{"formula": "Nb₃AsP₂", "sg": "Imm2", "case": "Pb on the As site (Pb_{As}) (site 2 of 2), with 16.7% lead", "xc": "DFT (r2SCAN)", "density of states N(E) averaged over approximately EF ± 0.4 eV [states/eV per atom]": 0.286}
{"formula": "SnPt₂Se₆", "sg": "P-3m1", "case": "neutral O in an interstitial position (Oᵢ), supercell size: 36 atoms", "xc": "r²SCAN+D3(BJ)", "density of states N(E) averaged over approximately EF ± 0.4 eV [states/eV per atom]": 0.105}
{"formula": "zincblende beryllium sulfide(110) slab", "case": "5.2 Å thick film", "xc": "HSE06@PBE", "theoretical bandgap energy [eV]": 3.33, "observed": "bulk BeS (F-43m): band gap = 5.5 eV"}
{"formula": "ordered AlSb₀.₅As₀.₅", "sg": "P-4m2", "xc": "DFT (PBEsol)", "V/N [Å³ per atom]": 26.0}
{"formula": "W", "sg": "Im-3m", "case": "(110) surface, 6.7 Å film", "xc": "DFT (PBE)", "density of states N(E) averaged over approximately EF ± 0.2 eV [states/eV per atom]": 0.859}
{"formula": "wurtzite AlP", "sg": "P63mc", "xc": "DFT (PBEsol)", "unit-cell edge length a [Å]": 3.862, "lattice parameter c [Å]": 6.339, "density [g/cm³]": 2.351, "mean nearest-neighbour distance [Å]": 2.367, "mean interatomic distance between phosphorus and its 4 nearest neighbouring atoms [Å]": 2.369, "observed": "AlP (cubic, F-43m): density = 2.4 g/cm³ (300 K)"}
{"formula": "ordered Mg₀.₇₅Zn₀.₂₅O(110) slab", "sg": "P4/mmm", "case": "10.7 Å thick film", "xc": "hybrid DFT (HSE06)", "theoretical smallest direct gap [eV]": 4.369}
{"formula": "LiNCO", "sg": "Cm", "xc": "DFT (PBEsol)", "average electron effective mass [m₀]": 0.70}
{"formula": "molybdenum digermanide (MoGe₂)", "case": "film with its surfaces parallel to the (001) planes, approximately 8 Å thick, with As on the outermost Ge sites", "xc": "DFT (PBE)", "workfunction [eV]": 4.73}
{"formula": "TiCoNiSi₆", "sg": "P3m1", "case": "neutral Si vacancy (V_{Si}) (next to 3 Co, 1 Ni and 6 Si), 36 atoms per supercell, pure elements as reference", "xc": "DFT (PBE)", "ΔEf [eV]": 1.90}
{"formula": "ordered Sn₀.₅Si₀.₅O₂(110) slab", "sg": "C222₁", "case": "10.2 Å thick film", "xc": "DFT (PBEsol)", "mean nearest-neighbour distance [Å]": 1.695, "slab thickness d between the centres of the outermost atoms [Å]": 7.820}
{"formula": "ordered Hg₀.₅Cd₀.₅S₀.₅Te₀.₅(11-20) slab", "sg": "P3m1", "case": "8.7 Å thick film", "xc": "DFT (PBEsol)", "E_surf [J/m^2]": 0.16}
{"formula": "MoIrO₄", "sg": "P2₁/c", "xc": "DFT (PBEsol)", "density of states N(E) averaged over approximately EF ± 0.4 eV [states/eV per atom]": 0.366, "degree of spin polarisation around EF [%]": 40.50}
{"formula": "Ta2GeTe", "sg": "Imm2", "case": "(010) surface, 5.4 Å film", "xc": "PET-OMat-S (machine-learned potential)", "E_surf [J/m^2]": 1.48}
{"formula": "ordered Mg₀.₅Zn₀.₅O", "case": "film with its surfaces parallel to the (11-20) planes, t_film ≈ 8 Å, surface ∥ parent {110}_cubic, outermost Zn → Cu", "xc": "DFT (PBEsol)", "VBM depth below vacuum [eV]": 4.77}
{"formula": "δ-hafnium nitride", "xc": "DFT-LDA", "unit-cell edge length a [Å]": 4.464, "density [g/cm³]": 14.38, "mean nearest-neighbour distance [Å]": 2.232, "mean interatomic distance between nitrogen and its 6 nearest neighbouring atoms [Å]": 2.232, "observed": "a = 4.518 Å (fcc), density = 13840 kg/m³"}
{"formula": "HfZr₃C₃N", "sg": "R3m", "case": "Na on the Hf site (Na_{Hf}), 1 out of 4", "xc": "DFT (PBEsol)", "density of states N(E) averaged over approximately EF ± 0.4 eV [states/eV per atom]": 0.175}
{"formula": "InSb", "case": "(10-10) film, about 12 Å thick", "xc": "DFT (PBEsol)", "VBM depth below vacuum [eV]": 4.58}
{"formula": "GaAl₅As₆(100) slab", "sg": "C2/m", "case": "13.4 Å thick film", "xc": "DFT (PBE)", "remark": "doubtful", "density of states N(E) averaged over approximately EF ± 0.2 eV [states/eV per atom]": 0.262}
{"formula": "ZnP2", "case": "(001) film, about 14 Å thick, with As for the outermost P", "xc": "PBE0@PBE", "electron affinity (EA) [eV]": 2.83}
{"formula": "ordered PtS₀.₅Se₁.₅", "sg": "Cm", "case": "neutral antisite S on the Pt sublattice (S_{Pt}) (next to 2 S and 4 Se), supercell size: 36 atoms", "xc": "DFT (PBEsol)", "density of states N(E) averaged over approximately EF ± 0.4 eV [states/eV per atom]": 0.241}
{"formula": "EuCd₂As₂", "sg": "P-3m1", "case": "Y on the Eu site (Y_{Eu}), 1 out of 6", "xc": "DFT (r2SCAN)", "remark": "doubtful: it includes the strain energy of another functional's geometry", "substitutional energy [eV]": 0.88}
{"formula": "wurtzite Si₀.₅Ge₀.₅", "case": "As on the Ge site (As_{Ge}), 1 out of 18", "xc": "DFT (r2SCAN)", "remark": "doubtful: it includes the strain energy of another functional's geometry", "substitutional energy [eV]": 0.64}
{"formula": "WSSe", "sg": "R3m", "case": "2D sheet, 3L", "xc": "PBEsol+D3(BJ)-ATM", "remark": "doubtful", "electron affinity (EA) [eV]": 3.33}